Computed values

LAK on r2SCAN geometries gives a Zn atom (bonded to 4 O at 1.92 to 1.99 Å) (the higher in coupling of 2 such) in amorphous InGaZnO4 of low density (5.53 g/cm³) (defect-free, quenched sample 6) (remark: such values missed their lab check; a learned potential made the glass) a C_Q(⁶⁷Zn) of -8.0 MHz.